DFT results

amorphous HfO2 on monolayer WS2, Hf atom (bonded to 8 O at 2.06 to 2.30 Å; 5.7 Å into the amorphous HfO2 from the interface) in a stack / r2SCAN ΔSCF on HSE06+D3(BJ) geometries (remark: atoms' shifts narrowly missed their lab check; one small model of the interface; the frozen core made Hf's shifts 21% too large in test molecules) / Hf 4f XPS peak shift towards higher binding energy from the average position inside the amorphous HfO2 0.05 eV
monoclinic HfO2 [P21/c], Li on Hf's site, charge -3, atom: Hf with 7 O at 1.97 to 2.33 Å, 3.0 Å from the defect / PBEsol ΔSCF on r2SCAN geometries (remark: such values missed their lab check, which had only other elements; the frozen core may make Hf's shifts 10 to 20% too large) / Hf 4f BE shift vs. pristine crystal -0.83 eV
HfZrO4 [Pc, monoclinic], H interstitial (H(i)), polar orthorhombic phase, Hf and Zr in alternate (001) planes, charge -1, atom: Hf with 1 H at 2.02 Å and 7 O at 2.07 to 2.40 Å, 2.0 Å from the defect / r2SCAN ΔSCF (remark: such values missed their lab check, which had only other elements; the frozen core may make Hf's shifts 10 to 20% too large) / Hf 4f BE shift vs. pristine crystal -0.26 eV / initial-state term of ΔE_B(Hf 4f) (defective minus perfect crystal) -0.11 eV / ΔE_B(Hf 4f) due to final-state effects (vs. the pristine host) -0.15 eV
amorphous HfO2 sandwiched between TiN(001) electrodes with 5.2 additional O atoms/nm², Hf atom (bonded to 5 O at 1.89 to 2.12 Å; 3.5 Å from the defect's centre; 3.4 Å into the amorphous HfO2 from the electrode's outer plane) at La on Hf's site (2.9 Å into the amorphous HfO2 from the electrode's outer plane) in a stack / r2SCAN ΔSCF (remark: atoms' shifts narrowly missed their lab check; one small model of the interface; the stack has a lower, rebuilt form; includes a wider rearrangement of the stack; atoms move off their sites; the shift's zero is unsure by a few tenths of an eV; the frozen core made Hf's shifts 21% too large in test molecules) / Hf 4f core-level shift (CLS) referenced to the average binding energy 3 to 5.5 Å from the metal in amorphous HfO2 with the defect absent -0.77 eV
orthorhombic Hf0.5Zr0.5O2(100) slab supported on non-crystalline SiO2, Hf atom (bonded to 7 O at 2.03 to 2.23 Å; 6.4 Å into the orthorhombic Hf0.5Zr0.5O2 from the interface) in a stack / PBEsol ΔSCF on HSE06 geometries (remark: atoms' shifts narrowly missed their lab check; one small model of the interface; the alloy is an ordered stand-in; the frozen core made Hf's shifts 21% too large in test molecules) / Hf 4f core-level shift relative to the mean binding energy inside orthorhombic Hf0.5Zr0.5O2 0.04 eV / initial-state part of the Hf 4f shift (relative to the mean line inside the orthorhombic Hf0.5Zr0.5O2) 0.05 eV / final-state (screening) part of the Hf 4f shift (relative to the mean line inside the orthorhombic Hf0.5Zr0.5O2) -0.01 eV
monoclinic HfO2(010) between Mo(110) electrodes with 5.6 more O per nm², Hf atom (bonded to 6 O at 2.05 to 2.20 Å and 1 Mo at 3.52 Å; 2.7 Å into the monoclinic HfO2(010) from the electrode's outer plane) in a stack / r2SCAN ΔSCF (remark: atoms' shifts narrowly missed their lab check; one small model of the interface; a final state screened by an electron from the metal, up to 1 eV under the poorly screened one; the shift's zero is unsure by a few tenths of an eV; the frozen core made Hf's shifts 21% too large in test molecules) / core-level shift (CLS) of Hf 4f from its mean binding energy in (010)-oriented monoclinic HfO2 between 3 and 5.5 Å from the metal -0.49 eV
orthorhombic Hf0.5Zr0.5O2 capacitor with W(001) electrodes and 6.0 excess oxygen atoms per nm², Hf atom (bonded to 6 O at 1.95 to 2.74 Å and 1 F at 2.23 Å; bonded to the added F; 3.2 Å into the orthorhombic Hf0.5Zr0.5O2 from the electrode's outer plane that the polarization points away from) at F on O's site (1.9 Å into the orthorhombic Hf0.5Zr0.5O2 from the electrode's outer plane that the polarization points away from) in a stack / PBEsol ΔSCF on r2SCAN geometries (remark: atoms' shifts narrowly missed their lab check; one small model of the interface; the stack has a lower, rebuilt form; the frozen core made Hf's shifts 21% too large in test molecules) / E_B(Hf 4f, with defect) − E_B(Hf 4f, same atom without defect) -0.02 eV / initial-state component of the Hf 4f CLS vs. the same atom in the defect-free cell -0.04 eV / contribution of final-state screening to the hafnium 4f XPS shift compared with the same atom without the defect 0.02 eV
non-crystalline HfO2 layer over a non-crystalline SiO2 underlayer, Hf atom (bonded to 6 O at 1.97 to 2.63 Å; 5.0 Å into the amorphous HfO2 from the interface) in a stack / HSE06 ΔSCF (remark: atoms' shifts narrowly missed their lab check; one small model of the interface; the frozen core made Hf's shifts 21% too large in test molecules) / Hf 4f XPS peak shift towards higher binding energy from the average position inside the amorphous HfO2 -0.31 eV
HfO2 on Si(001), Hf atom (bonded to 5 O at 1.99 to 2.25 Å; 2.0 Å from the defect's centre; 2.7 Å into the amorphous HfO2 from the interface) at an O vacancy (charge 0; 4.2 Å into the amorphous HfO2 from the interface) in a stack / r2SCAN ΔSCF on HSE06 geometries (remark: atoms' shifts narrowly missed their lab check; one small model of the interface; the frozen core made Hf's shifts 21% too large in test molecules) / E_B(Hf 4f, with defect) − E_B(Hf 4f, same atom without defect) -0.67 eV
amorphous HfO2 on monolayer WSe2, Hf atom (bonded to 1 F at 1.91 Å and 7 O at 2.06 to 2.66 Å; bonded to the added F; 2.7 Å into the amorphous HfO2 from the interface) at an O dangling bond (backed by one Hf) with F in place of the O (charge 0; 1.3 Å into the amorphous HfO2 from the interface) in a stack / PBEsol ΔSCF on HSE06+D3(BJ) geometries (remark: atoms' shifts narrowly missed their lab check; one small model of the interface; the frozen core made Hf's shifts 21% too large in test molecules) / Hf 4f chemical shift from the average binding energy in the bulk-like region of the amorphous HfO2 in the absence of the defect 0.12 eV / Hf 4f ΔBE (initial-state part, ref. mean BE inside a-HfO2 without the defect) 0.06 eV / core-hole screening part of the hafnium 4f XPS peak shift from the mean position inside the defect-free amorphous HfO2 layer 0.06 eV
non-crystalline HfO2 layer over a non-crystalline InGaZnO4 underlayer, Hf atom (bonded to 6 O at 1.98 to 2.43 Å and 1 F at 2.29 Å; bonded to the added F; 2.2 Å into the amorphous HfO2 from the interface) at an O vacancy with added 2 F (charge 0; 0.8 Å into the amorphous HfO2 from the interface) in a stack / r2SCAN ΔSCF on HSE06 geometries (remark: atoms' shifts narrowly missed their lab check; one small model of the interface; includes a wider rearrangement of the stack; atoms move off their sites; the frozen core made Hf's shifts 21% too large in test molecules) / Hf 4f chemical shift from the average binding energy in the bulk-like region of the amorphous HfO2 in the absence of the defect -0.14 eV
InGaZnO4 [P2/m, monoclinic], O self-interstitial paired with a Hf dopant on an In site (O(i)–Hf(In)), Ga and Zn ordered in rows, charge -1, on the O site with 1 Zn at 1.98 Å and 3 In at 2.15 to 2.17 Å and the In site with 6 O at 2.15 to 2.21 Å, atom: Hf with 7 O at 2.04 to 2.26 Å, part of the defect / r2SCAN ΔSCF (remark: such values missed their lab check, which had only other elements; the frozen core may make Hf's shifts 10 to 20% too large) / Hf 4f core-level shift with respect to Hf_Ga in the +1 charge state -0.71 eV / initial-state Hf 4f binding-energy shift with respect to the Hf_Ga defect with charge +1 -0.60 eV / final-state contribution to the Hf 4f core-level shift relative to Hf on the Ga site in charge state +1 -0.11 eV
bixbyite In2O3 [Ia-3], Hf on In's site next to interstitial O, charge -1, on the In site with 6 O at 2.13 to 2.23 Å, atom: Hf with 7 O at 2.02 to 2.34 Å, part of the defect / PBEsol ΔSCF on r2SCAN geometries (remark: such values missed their lab check, which had only other elements; the frozen core may make Hf's shifts 10 to 20% too large) / Hf 4f core-level shift with respect to Hf_In in the +1 charge state -1.02 eV
non-crystalline HfO2 layer over a non-crystalline Al2O3 underlayer, Hf atom (bonded to 7 O at 1.99 to 2.62 Å; 0.3 Å into the amorphous HfO2 from the interface) in a stack / HSE06 ΔSCF (remark: atoms' shifts narrowly missed their lab check; one small model of the interface; the frozen core made Hf's shifts 21% too large in test molecules) / Hf 4f XPS peak shift towards higher binding energy from the average position inside the amorphous HfO2 0.63 eV
non-crystalline HfO2 layer over a non-crystalline InGa3Zn2O8 underlayer, Hf atom (bonded to 7 O at 2.08 to 2.29 Å; 4.8 Å into the amorphous HfO2 from the interface) in a stack / PBEsol ΔSCF on HSE06 geometries (remark: atoms' shifts narrowly missed their lab check; one small model of the interface; the frozen core made Hf's shifts 21% too large in test molecules) / Hf 4f XPS peak shift towards higher binding energy from the average position inside the amorphous HfO2 -0.12 eV / initial-state Hf 4f CLS (vs. a-HfO2 interior average) -0.12 eV / final-state (relaxation) component of the Hf 4f chemical shift referenced to the mean peak position inside the amorphous HfO2 0.00 eV
amorphous HfO2 between W(110) electrodes, Hf atom (bonded to 5 O at 2.05 to 2.20 Å and 1 W at 2.83 Å; 2.6 Å into the amorphous HfO2 from the electrode's outer plane) in a stack / LAK ΔSCF on r2SCAN geometries (remark: atoms' shifts narrowly missed their lab check; one small model of the interface; the stack has a lower, rebuilt form; the shift's zero is unsure by a few tenths of an eV; the frozen core made Hf's shifts 21% too large in test molecules) / ΔBE(Hf 4f) vs. the mean in amorphous HfO2 at 3–5.5 Å from the metal -1.05 eV
HfO2-on-SiO2 dielectric stack on the (110) surface of silicon, Hf atom (bonded to 6 O at 1.96 to 2.17 Å; 1.4 Å into the amorphous HfO2 from the SiO2/HfO2 interface nearest the channel's lower face) in a stack / r2SCAN ΔSCF on HSE06 geometries (remark: atoms' shifts narrowly missed their lab check; one small model of the interface; a final state kept from drawing electrons into an empty level; the frozen core made Hf's shifts 21% too large in test molecules) / Hf 4f XPS peak shift towards higher binding energy from the average position inside the amorphous HfO2 0.06 eV
HfO2 on (001)-oriented Ge, Hf atom (bonded to 6 O at 1.95 to 2.63 Å; 2.8 Å into the amorphous HfO2 from the interface) in a stack / PBEsol ΔSCF on HSE06 geometries (remark: atoms' shifts narrowly missed their lab check; one small model of the interface; the frozen core made Hf's shifts 21% too large in test molecules) / Hf 4f XPS peak shift towards higher binding energy from the average position inside the amorphous HfO2 -0.22 eV / initial-state Hf 4f CLS (vs. a-HfO2 interior average) -0.18 eV / final-state (relaxation) component of the Hf 4f chemical shift referenced to the mean peak position inside the amorphous HfO2 -0.04 eV
HfO2 on InAs(001) with In termination, Hf atom (bonded to 6 O at 2.01 to 2.28 Å; 4.3 Å into the amorphous HfO2 from the interface) in a stack / PBEsol ΔSCF on HSE06 geometries (remark: atoms' shifts narrowly missed their lab check; one small model of the interface; the frozen core made Hf's shifts 21% too large in test molecules) / Hf 4f XPS peak shift towards higher binding energy from the average position inside the amorphous HfO2 0.13 eV / initial-state Hf 4f CLS (vs. a-HfO2 interior average) 0.13 eV / final-state (relaxation) component of the Hf 4f chemical shift referenced to the mean peak position inside the amorphous HfO2 0.00 eV
non-crystalline HfO2 layer over a non-crystalline In3GaZn2O8 underlayer, Hf atom (bonded to 6 O at 1.97 to 2.24 Å; 2.5 Å from the defect's centre; 0.6 Å into the amorphous HfO2 from the interface) at an O vacancy (charge +2; 1.6 Å into the amorphous In3GaZn2O8 from the interface) in a stack / r2SCAN ΔSCF on HSE06 geometries (remark: atoms' shifts narrowly missed their lab check; one small model of the interface; includes a wider rearrangement of the stack; the frozen core made Hf's shifts 21% too large in test molecules) / E_B(Hf 4f, with defect) − E_B(Hf 4f, same atom without defect) 0.28 eV
non-crystalline HfO2 layer over a non-crystalline In2O3 underlayer, Hf atom (bonded to 7 O at 2.10 to 2.23 Å; 6.0 Å into the amorphous HfO2 from the interface) in a stack / PBEsol ΔSCF on HSE06 geometries (remark: atoms' shifts narrowly missed their lab check; one small model of the interface; the frozen core made Hf's shifts 21% too large in test molecules) / Hf 4f XPS peak shift towards higher binding energy from the average position inside the amorphous HfO2 -0.05 eV / initial-state Hf 4f CLS (vs. a-HfO2 interior average) -0.03 eV / final-state (relaxation) component of the Hf 4f chemical shift referenced to the mean peak position inside the amorphous HfO2 -0.02 eV
HfO2 (amorphous) between the (111) faces of two platinum electrodes, Hf atom (bonded to 7 O at 2.06 to 2.76 Å; 4.0 Å into the amorphous HfO2 from the electrode's outer plane) in a stack / PBEsol ΔSCF on r2SCAN geometries (remark: atoms' shifts narrowly missed their lab check; one small model of the interface; the stack has a lower, rebuilt form; the shift's zero is unsure by a few tenths of an eV; the frozen core made Hf's shifts 21% too large in test molecules) / ΔBE(Hf 4f) vs. the mean in amorphous HfO2 at 3–5.5 Å from the metal 0.01 eV / initial-state Hf 4f binding-energy shift, referenced to the average in the a-HfO2 at 3–5.5 Å from the metal 0.06 eV / final-state contribution to the Hf 4f core-level shift relative to the mean line in amorphous HfO2 3 to 5.5 Å from the metal -0.05 eV
HfO2 on GaAs(110), Hf atom (bonded to 6 O at 1.99 to 2.36 Å; 2.2 Å into the amorphous HfO2 from the interface) in a stack / PBEsol ΔSCF on HSE06 geometries (remark: atoms' shifts narrowly missed their lab check; one small model of the interface; the frozen core made Hf's shifts 21% too large in test molecules) / Hf 4f XPS peak shift towards higher binding energy from the average position inside the amorphous HfO2 0.00 eV / initial-state Hf 4f CLS (vs. a-HfO2 interior average) 0.20 eV / final-state (relaxation) component of the Hf 4f chemical shift referenced to the mean peak position inside the amorphous HfO2 -0.20 eV
Hf0.5Zr0.5O2-on-SiO2 dielectric stack on the (001) surface of silicon, Hf atom (bonded to 5 O at 1.96 to 2.17 Å; 0.7 Å into the amorphous SiO2 from the SiO2/Hf0.5Zr0.5O2 interface nearest the channel's upper face) in a stack / r2SCAN ΔSCF on HSE06 geometries (remark: atoms' shifts narrowly missed their lab check; one small model of the interface; a final state kept from drawing electrons into an empty level; the frozen core made Hf's shifts 21% too large in test molecules; includes this model's interface dipole) / Hf 4f XPS peak shift towards higher binding energy from the average position inside the amorphous Hf0.5Zr0.5O2 0.72 eV